Relaxed structures from a DFT study of N on Si's site at the 90° Shockley partial in Si (Fd-3m)

They can include metastable forms and reference structures, such as a clean host or a free molecule. Learned potentials proposed many of the starting structures, and made any amorphous part.

The defect in the dipole's cell (NSi575, charge -1), relaxed in r2SCAN:
576
Lattice="18.8433 -18.9121 -0.0004 21.0148 18.9121 -0.0003 0 0 15.3992" pbc="T T T"
Si 16.455 -12.991 0.05
Si 23.086 -12.982 0.047
Si 18.671 -12.199 0.042
Si 25.258 -12.143 0.04
Si 11.931 -9.851 0.031
Si 18.646 -9.838 -0.002
Si 14.17 -9.048 -0.001
Si 9.706 -5.787 0.046
Si 30.719 5.787 0.042
Si 32.947 6.66 0.049
Si 12.973 9.129 0.001
Si 15.193 9.837 0
Si 21.786 9.851 -0.001
Si 28.495 9.855 0.03
Si 15.163 12.164 0.046
Si 21.75 12.212 0.047
Si 21.007 -16.147 0.105
Si 16.547 -15.352 0.096
Si 7.475 -6.656 0.052
Si 9.696 -3.369 0.067
Si 31.735 -2.914 0.127
Si 5.061 -2.745 0.112
Si 35.35 2.748 0.112
Si 8.647 2.909 0.132
Si 30.726 3.369 0.061
Si 4.339 3.576 0.104
Si 17.328 13.006 0.061
Si 23.966 12.999 0.052
Si 23.863 15.36 0.099
Si 19.362 16.156 0.132
Si 37.929 -0.393 0.201
Si 2.476 0.407 0.198
Si 17.168 15.355 0.154
Si 4.734 -0.387 0.264
Si 35.67 0.391 0.266
Si 31.312 -0.63 0.493
Si 9.088 0.628 0.533
Si 29.022 -0.643 1.331
Si 11.36 0.635 1.422
Si 15.746 -0.392 1.687
Si 22.422 -0.386 1.738
Si 18.009 0.395 1.745
Si 24.684 0.398 1.672
Si 13.152 -3.471 1.821
Si 19.916 -3.539 1.818
Si 26.534 -3.522 1.763
Si 15.454 -2.739 1.813
Si 22.157 -2.736 1.802
Si 18.287 2.744 1.811
Si 24.976 2.743 1.806
Si 11.775 2.917 1.785
Si 20.524 3.549 1.819
Si 27.277 3.471 1.81
Si 13.989 3.606 1.801
Si 14.049 5.947 1.848
Si 15.293 -9.843 1.928
Si 21.965 -9.828 1.92
Si 28.524 -9.765 1.878
Si 17.526 -9.055 1.916
Si 24.163 -9.008 1.911
Si 17.564 -6.69 1.872
Si 24.204 -6.662 1.868
Si 13.086 -5.853 1.877
Si 19.798 -5.898 1.861
Si 26.406 -5.857 1.856
Si 28.763 -2.875 1.871
Si 20.632 5.909 1.864
Si 27.338 5.853 1.871
Si 16.258 6.707 1.869
Si 22.866 6.7 1.87
Si 9.689 6.826 1.87
Si 16.279 9.05 1.917
Si 22.898 9.063 1.917
Si 25.13 9.847 1.928
Si 11.869 9.937 1.931
Si 18.475 9.855 1.923
Si 17.694 -16.14 2.028
Si 19.892 -15.342 2.022
Si 13.082 -13.033 1.98
Si 19.792 -12.985 1.973
Si 15.31 -12.217 1.967
Si 21.99 -12.184 1.965
Si 10.814 -9.028 1.957
Si 10.828 -6.621 1.959
Si 30.682 -6.618 1.972
Si 32.913 -5.997 1.975
Si 6.317 -5.885 1.983
Si 6.241 -3.511 2.023
Si 8.464 -2.645 2.029
Si 31.939 2.615 2.032
Si 5.441 2.779 2.039
Si 34.161 3.501 2.021
Si 7.568 3.677 2.044
Si 7.513 6.012 1.972
Si 29.596 6.622 1.954
Si 29.61 9.029 1.956
Si 18.434 12.21 1.974
Si 25.105 12.219 1.97
Si 20.632 13.005 1.977
Si 20.519 15.361 2.027
Si 22.719 16.156 2.03
Si 32.693 -3.694 2.099
Si 34.852 -2.781 2.098
Si 1.404 -0.394 2.117
Si 39.007 0.41 2.115
Si 34.587 -0.424 2.211
Si 5.804 0.43 2.212
Si 8.085 -0.305 2.391
Si 32.301 0.259 2.378
Si 12.373 -0.299 3.417
Si 28.055 0.281 3.355
Si 25.763 -0.406 3.571
Si 14.668 0.412 3.586
Si 16.56 -3.537 3.744
Si 23.239 -3.524 3.728
Si 18.825 -2.751 3.738
Si 25.473 -2.755 3.68
Si 12.025 -2.643 3.738
Si 19.087 -0.399 3.675
Si 21.344 0.407 3.67
Si 28.392 2.623 3.729
Si 14.996 2.757 3.717
Si 21.611 2.758 3.738
Si 17.221 3.541 3.74
Si 23.874 3.545 3.737
Si 10.773 3.767 3.736
Si 18.642 -9.839 3.846
Si 25.279 -9.758 3.839
Si 14.168 -9.05 3.848
Si 20.858 -9.043 3.836
Si 27.487 -8.94 3.8
Si 14.2 -6.668 3.806
Si 20.894 -6.684 3.79
Si 27.527 -6.585 3.789
Si 16.456 -5.9 3.791
Si 23.109 -5.878 3.779
Si 17.324 5.897 3.786
Si 23.972 5.908 3.789
Si 10.779 6.073 3.777
Si 19.539 6.7 3.794
Si 26.228 6.67 3.801
Si 12.995 6.761 3.773
Si 12.993 9.084 3.803
Si 19.57 9.059 3.841
Si 26.256 9.053 3.847
Si 15.197 9.838 3.849
Si 21.785 9.852 3.848
Si 16.548 -15.353 3.942
Si 16.453 -12.992 3.897
Si 23.104 -12.961 3.895
Si 18.669 -12.2 3.89
Si 25.28 -12.107 3.888
Si 11.929 -9.855 3.881
Si 7.474 -6.656 3.902
Si 9.705 -5.787 3.896
Si 9.694 -3.369 3.917
Si 30.714 3.363 3.909
Si 30.715 5.782 3.89
Si 32.944 6.655 3.899
Si 28.495 9.855 3.88
Si 15.161 12.169 3.908
Si 21.751 12.213 3.894
Si 17.333 12.999 3.906
Si 23.966 13.001 3.9
Si 23.862 15.361 3.945
Si 21.015 -16.137 3.954
Si 29.729 -5.725 3.966
Si 5.06 -2.745 3.96
Si 37.93 -0.394 4.043
Si 2.479 0.413 4.046
Si 35.353 2.746 3.955
Si 8.647 2.905 3.979
Si 4.349 3.59 3.953
Si 17.214 15.35 3.958
Si 19.394 16.16 3.953
Si 31.484 -3.128 4.067
Si 4.736 -0.387 4.112
Si 35.667 0.389 4.106
Si 31.28 -0.767 4.329
N 29.964 -4.015 4.406
Si 9.088 0.626 4.383
Si 29.041 -0.77 5.165
Si 11.359 0.635 5.272
Si 28.868 -3.124 5.49
Si 15.744 -0.391 5.536
Si 24.683 0.397 5.516
Si 26.563 -3.628 5.563
Si 22.16 -2.736 5.645
Si 22.421 -0.386 5.589
Si 18.009 0.396 5.594
Si 11.775 2.917 5.634
Si 28.529 -9.779 5.72
Si 17.564 -6.69 5.722
Si 24.163 -6.696 5.711
Si 13.086 -5.853 5.726
Si 19.799 -5.898 5.71
Si 26.367 -5.941 5.698
Si 13.15 -3.471 5.671
Si 19.918 -3.539 5.666
Si 15.453 -2.738 5.662
Si 18.286 2.745 5.66
Si 24.973 2.743 5.655
Si 20.523 3.55 5.668
Si 27.275 3.468 5.654
Si 13.989 3.607 5.65
Si 14.049 5.948 5.695
Si 20.63 5.909 5.713
Si 27.339 5.851 5.721
Si 16.26 6.704 5.718
Si 22.864 6.7 5.719
Si 9.686 6.815 5.711
Si 11.914 9.804 5.741
Si 13.083 -13.036 5.828
Si 19.787 -12.991 5.82
Si 15.311 -12.218 5.816
Si 21.985 -12.193 5.812
Si 15.293 -9.844 5.778
Si 21.954 -9.841 5.764
Si 17.526 -9.055 5.765
Si 10.814 -9.029 5.807
Si 24.15 -9.033 5.756
Si 30.758 -6.8 5.761
Si 10.827 -6.622 5.809
Si 6.317 -5.885 5.832
Si 31.947 2.602 5.849
Si 7.51 6.005 5.817
Si 29.596 6.62 5.803
Si 16.281 9.046 5.766
Si 29.61 9.027 5.806
Si 22.897 9.064 5.767
Si 25.13 9.848 5.776
Si 18.476 9.855 5.772
Si 18.438 12.209 5.822
Si 25.104 12.22 5.818
Si 20.635 13.005 5.825
Si 17.691 -16.143 5.874
Si 19.889 -15.347 5.87
Si 32.935 -5.999 5.862
Si 32.84 -3.672 5.893
Si 6.24 -3.511 5.872
Si 34.965 -2.77 5.89
Si 8.462 -2.645 5.879
Si 5.439 2.777 5.888
Si 34.164 3.498 5.863
Si 7.567 3.672 5.89
Si 20.518 15.361 5.87
Si 22.718 16.156 5.876
Si 1.403 -0.394 5.962
Si 34.592 -0.427 6.049
Si 39.006 0.408 5.961
Si 5.803 0.428 6.06
Si 8.083 -0.306 6.241
Si 32.285 0.236 6.179
Si 28.061 0.227 7.193
Si 12.373 -0.299 7.267
Si 25.763 -0.413 7.41
Si 14.667 0.412 7.436
Si 23.271 -3.529 7.549
Si 25.525 -2.76 7.493
Si 19.085 -0.398 7.525
Si 21.341 0.408 7.519
Si 28.406 2.595 7.544
Si 20.894 -6.684 7.641
Si 27.439 -6.727 7.63
Si 16.455 -5.899 7.641
Si 23.111 -5.882 7.629
Si 29.661 -3.762 7.602
Si 16.558 -3.535 7.593
Si 18.823 -2.75 7.584
Si 12.024 -2.643 7.588
Si 14.995 2.757 7.567
Si 21.609 2.76 7.588
Si 17.22 3.54 7.59
Si 23.872 3.546 7.585
Si 10.772 3.768 7.585
Si 17.324 5.895 7.637
Si 23.97 5.909 7.638
Si 10.779 6.074 7.625
Si 13.001 6.742 7.634
Si 19.538 6.7 7.644
Si 26.226 6.673 7.647
Si 16.455 -12.991 7.747
Si 23.084 -12.987 7.745
Si 18.671 -12.2 7.739
Si 25.257 -12.152 7.738
Si 11.929 -9.856 7.729
Si 18.644 -9.839 7.695
Si 25.231 -9.818 7.689
Si 14.168 -9.051 7.698
Si 20.86 -9.044 7.684
Si 27.429 -9.044 7.651
Si 14.2 -6.668 7.656
Si 29.665 -6.066 7.671
Si 9.705 -5.787 7.746
Si 30.729 3.346 7.742
Si 30.718 5.772 7.734
Si 32.945 6.653 7.746
Si 13.009 9.06 7.668
Si 19.57 9.059 7.691
Si 26.254 9.056 7.696
Si 15.208 9.824 7.705
Si 21.784 9.853 7.697
Si 28.494 9.855 7.729
Si 21.751 12.214 7.744
Si 23.966 13.002 7.748
Si 21.005 -16.149 7.803
Si 16.549 -15.352 7.791
Si 7.474 -6.656 7.751
Si 9.693 -3.369 7.768
Si 31.79 -2.917 7.85
Si 5.06 -2.745 7.809
Si 35.352 2.75 7.803
Si 8.646 2.905 7.828
Si 4.338 3.572 7.803
Si 15.187 12.153 7.767
Si 17.349 12.999 7.761
Si 17.227 15.351 7.809
Si 23.861 15.362 7.793
Si 19.404 16.16 7.806
Si 37.93 -0.395 7.89
Si 2.475 0.405 7.895
Si 35.666 0.392 7.95
Si 4.734 -0.388 7.961
Si 31.332 -0.635 8.218
Si 9.087 0.625 8.232
Si 29.06 -0.631 9.091
Si 11.358 0.635 9.123
Si 15.742 -0.388 9.387
Si 22.423 -0.387 9.433
Si 18.007 0.396 9.444
Si 24.686 0.395 9.362
Si 26.379 -5.923 9.546
Si 26.445 -3.586 9.481
Si 13.15 -3.47 9.52
Si 19.929 -3.538 9.503
Si 28.655 -2.903 9.48
Si 15.452 -2.736 9.512
Si 22.177 -2.739 9.475
Si 18.285 2.745 9.511
Si 24.979 2.741 9.497
Si 11.774 2.918 9.485
Si 27.285 3.455 9.484
Si 13.99 3.6 9.506
Si 20.521 3.551 9.518
Si 15.297 -9.839 9.627
Si 21.951 -9.84 9.616
Si 28.523 -9.794 9.575
Si 17.529 -9.052 9.614
Si 24.147 -9.033 9.608
Si 30.744 -6.797 9.605
Si 17.565 -6.688 9.57
Si 24.173 -6.689 9.563
Si 13.086 -5.853 9.576
Si 19.8 -5.897 9.56
Si 27.341 5.844 9.557
Si 14.053 5.937 9.555
Si 20.629 5.911 9.564
Si 29.598 6.615 9.647
Si 16.261 6.698 9.572
Si 22.862 6.702 9.568
Si 9.686 6.803 9.566
Si 16.286 9.039 9.623
Si 22.895 9.066 9.617
Si 11.909 9.804 9.592
Si 18.479 9.853 9.626
Si 25.127 9.852 9.624
Si 17.69 -16.143 9.725
Si 19.887 -15.348 9.72
Si 13.09 -13.022 9.678
Si 19.785 -12.992 9.671
Si 15.317 -12.211 9.666
Si 21.983 -12.195 9.663
Si 10.815 -9.029 9.656
Si 10.828 -6.622 9.658
Si 32.924 -5.99 9.688
Si 6.316 -5.885 9.682
Si 6.236 -3.512 9.724
Si 8.46 -2.646 9.73
Si 31.956 2.647 9.716
Si 5.435 2.772 9.739
Si 34.176 3.517 9.715
Si 7.564 3.665 9.742
Si 7.507 5.997 9.67
Si 29.611 9.025 9.652
Si 18.446 12.208 9.678
Si 25.102 12.223 9.668
Si 20.64 13.004 9.679
Si 20.524 15.36 9.725
Si 22.722 16.153 9.729
Si 32.865 -3.659 9.764
Si 34.989 -2.764 9.753
Si 1.402 -0.398 9.812
Si 39.006 0.408 9.809
Si 34.615 -0.417 9.908
Si 5.8 0.424 9.912
Si 8.082 -0.306 10.092
Si 32.334 0.31 10.073
Si 12.373 -0.298 11.118
Si 28.048 0.316 11.08
Si 25.754 -0.394 11.269
Si 14.667 0.414 11.291
Si 29.653 -3.745 11.423
Si 16.564 -3.535 11.437
Si 23.208 -3.525 11.425
Si 18.831 -2.751 11.427
Si 25.427 -2.737 11.393
Si 12.026 -2.642 11.438
Si 19.087 -0.399 11.372
Si 21.343 0.407 11.366
Si 28.396 2.655 11.417
Si 14.993 2.761 11.427
Si 21.612 2.758 11.434
Si 17.22 3.538 11.443
Si 23.875 3.545 11.43
Si 10.772 3.765 11.438
Si 18.642 -9.839 11.546
Si 25.229 -9.818 11.54
Si 14.171 -9.048 11.548
Si 20.857 -9.044 11.536
Si 27.425 -9.041 11.5
Si 14.202 -6.665 11.506
Si 20.893 -6.685 11.491
Si 27.429 -6.722 11.482
Si 29.648 -6.047 11.506
Si 16.458 -5.899 11.491
Si 23.108 -5.881 11.482
Si 17.323 5.893 11.492
Si 23.972 5.909 11.483
Si 10.779 6.07 11.481
Si 12.998 6.746 11.487
Si 19.538 6.7 11.497
Si 26.227 6.675 11.486
Si 13.001 9.065 11.522
Si 19.569 9.06 11.547
Si 26.254 9.056 11.539
Si 15.201 9.831 11.55
Si 16.551 -15.35 11.643
Si 16.455 -12.989 11.598
Si 23.082 -12.988 11.596
Si 18.671 -12.2 11.59
Si 25.255 -12.152 11.589
Si 11.932 -9.851 11.58
Si 7.474 -6.657 11.6
Si 9.705 -5.787 11.595
Si 9.694 -3.369 11.617
Si 30.728 3.372 11.606
Si 30.718 5.789 11.589
Si 32.949 6.66 11.598
Si 21.784 9.853 11.551
Si 28.495 9.853 11.577
Si 15.172 12.163 11.605
Si 21.751 12.214 11.599
Si 17.342 13.001 11.608
Si 23.966 13 11.603
Si 21.003 -16.15 11.655
Si 31.777 -2.892 11.689
Si 5.054 -2.747 11.664
Si 37.941 -0.393 11.744
Si 2.471 0.403 11.747
Si 35.355 2.754 11.656
Si 8.646 2.903 11.68
Si 4.336 3.571 11.654
Si 17.239 15.353 11.671
Si 23.854 15.36 11.653
Si 19.413 16.161 11.663
Si 4.731 -0.389 11.813
Si 35.685 0.399 11.807
Si 31.331 -0.61 12.065
Si 9.088 0.624 12.084
Si 29.056 -0.606 12.937
Si 11.359 0.635 12.974
Si 15.747 -0.393 13.236
Si 24.678 0.409 13.22
Si 26.435 -3.571 13.328
Si 28.647 -2.887 13.302
Si 22.143 -2.732 13.35
Si 22.417 -0.383 13.286
Si 18.011 0.393 13.294
Si 11.774 2.919 13.338
Si 27.271 3.5 13.346
Si 28.521 -9.784 13.427
Si 17.568 -6.688 13.422
Si 24.175 -6.683 13.415
Si 13.087 -5.852 13.426
Si 19.803 -5.896 13.413
Si 26.38 -5.911 13.402
Si 13.154 -3.471 13.368
Si 19.908 -3.537 13.363
Si 15.459 -2.739 13.36
Si 18.289 2.743 13.361
Si 24.975 2.754 13.351
Si 20.526 3.548 13.367
Si 13.985 3.616 13.363
Si 20.633 5.907 13.413
Si 27.334 5.873 13.409
Si 14.042 5.961 13.42
Si 16.257 6.704 13.422
Si 22.867 6.698 13.418
Si 9.685 6.812 13.417
Si 11.901 9.832 13.442
Si 13.091 -13.022 13.53
Si 19.786 -12.991 13.522
Si 15.317 -12.21 13.517
Si 21.984 -12.193 13.514
Si 15.298 -9.838 13.478
Si 21.952 -9.838 13.467
Si 17.53 -9.052 13.467
Si 10.815 -9.026 13.506
Si 24.147 -9.027 13.459
Si 30.729 -6.765 13.455
Si 10.829 -6.62 13.508
Si 32.915 -5.982 13.528
Si 6.317 -5.886 13.532
Si 7.508 6.001 13.521
Si 29.597 6.624 13.502
Si 16.277 9.045 13.471
Si 29.611 9.03 13.505
Si 22.899 9.062 13.467
Si 25.132 9.844 13.475
Si 18.472 9.857 13.478
Si 18.435 12.212 13.53
Si 25.105 12.217 13.519
Si 20.632 13.005 13.531
Si 17.689 -16.143 13.579
Si 19.887 -15.347 13.572
Si 32.845 -3.654 13.607
Si 6.24 -3.512 13.573
Si 34.972 -2.763 13.602
Si 8.463 -2.645 13.58
Si 31.956 2.647 13.571
Si 5.437 2.774 13.589
Si 34.176 3.517 13.569
Si 7.566 3.669 13.593
Si 20.503 15.36 13.595
Si 22.707 16.152 13.59
Si 1.4 -0.398 13.668
Si 39.005 0.408 13.668
Si 34.616 -0.415 13.753
Si 5.801 0.426 13.761
Si 8.082 -0.306 13.942
Si 32.339 0.307 13.929
Si 28.045 0.358 14.916
Si 12.375 -0.3 14.967
Si 25.763 -0.385 15.114
Si 14.67 0.41 15.136
Si 19.087 -0.399 15.225
Si 21.342 0.407 15.221
Si 20.902 -6.681 15.344
Si 27.439 -6.702 15.34
Si 16.456 -5.9 15.341
Si 23.118 -5.872 15.337
Si 29.576 -3.678 15.288
Si 16.559 -3.536 15.294
Si 23.224 -3.516 15.275
Si 18.823 -2.751 15.288
Si 25.449 -2.728 15.257
Si 12.028 -2.644 15.287
Si 28.393 2.679 15.257
Si 14.997 2.754 15.269
Si 21.612 2.758 15.288
Si 17.222 3.539 15.29
Si 23.874 3.545 15.288
Si 10.773 3.773 15.289
Si 17.325 5.896 15.338
Si 23.972 5.908 15.338
Si 10.777 6.081 15.333
Si 19.54 6.699 15.344
Si 26.227 6.673 15.35
Si 25.234 -9.809 15.39
Si 20.862 -9.04 15.389
Si 27.426 -9.023 15.351
Si 14.201 -6.666 15.356
Si 29.644 -5.98 15.358
Si 12.984 6.793 15.352
Si 19.57 9.058 15.392
Si 26.256 9.054 15.397
